- PtRh₂Te₂ (space group Ibam): r²SCAN average Pt Bader charge -0.46 e, average Rh Bader charge -0.16 e, average Te Bader charge 0.39 e
- Hf₂Pd₂GaSb (space group I4̄2d): r²SCAN average Hf Bader charge 1.74 e, average Pd Bader charge -1.46 e, average Ga Bader charge -0.15 e, average Sb Bader charge -0.41 e
- C₁₄H₁₇FO₄ (space group P1̄): r²SCAN+rVV10 average C Bader charge 0.26 e, average H Bader charge 0.11 e, average O Bader charge -1.21 e, average F Bader charge -0.70 e
- ordered TiFeRuGa₀.₅Al₀.₅ (space group P4̄m2): r²SCAN average Ti Bader charge 1.37 e, average Fe Bader charge -0.54 e, average Ru Bader charge -1.73 e, average Ga Bader charge 0.03 e, average Al Bader charge 1.75 e
- C₄₀H₂₄N₂Ni₂O₁₀ (space group P1̄): r²SCAN+rVV10 average N Bader charge -1.31 e, average H Bader charge 0.09 e, average Ni Bader charge 1.27 e, average C Bader charge 0.25 e, average O Bader charge -1.22 e
- Rb₂K(CO₃)₂ (space group C2/m): r²SCAN average Rb Bader charge 0.89 e, average K Bader charge 0.88 e, average C Bader charge 2.38 e, average O Bader charge -1.24 e
- YSc₄Rh₅ (space group P4/mmm): r²SCAN average Y Bader charge 1.57 e, average Sc Bader charge 1.58 e, average Rh Bader charge -1.58 e
- Ti₆CN₂ (space group P4₂/mnm): r²SCAN average Ti Bader charge 1.09 e, average C Bader charge -2.42 e, average N Bader charge -2.05 e
- Tl3MnSn2Te6 (space group C2/m): r²SCAN+rVV10 average Tl Bader charge 0.41 e, average Mn Bader charge 0.97 e, average Sn Bader charge 0.78 e, average Te Bader charge -0.63 e
- Sr₆MgCu₂ (space group Immm): r²SCAN average Sr Bader charge 0.96 e, average Mg Bader charge -1.95 e, average Cu Bader charge -1.82 e
- Zn2Ga (space group Cmcm): r²SCAN average Zn Bader charge 0.04 e, average Ga Bader charge -0.08 e
- LiTc₂Br₈ (space group P1): r²SCAN+rVV10 average Li Bader charge 0.90 e, average Tc Bader charge 1.29 e, average Br Bader charge -0.43 e
- Hf₃RuAl₃Ge₂ (space group P6̄2m): r²SCAN average Hf Bader charge 1.42 e, average Ru Bader charge -4.03 e, average Al Bader charge 1.53 e, average Ge Bader charge -2.41 e
- CaLa₃Al₂ (space group Pmc2₁): r²SCAN average Ca Bader charge 1.18 e, average La Bader charge 0.86 e, average Al Bader charge -1.88 e
- La3CuO2Se3 (space group Pnma): r²SCAN average La Bader charge 1.97 e, average Cu Bader charge 0.35 e, average O Bader charge -1.35 e, average Se Bader charge -1.18 e
- MgCuZn₃ (space group Cmcm): r²SCAN average Mg Bader charge 1.56 e, average Cu Bader charge -0.54 e, average Zn Bader charge -0.34 e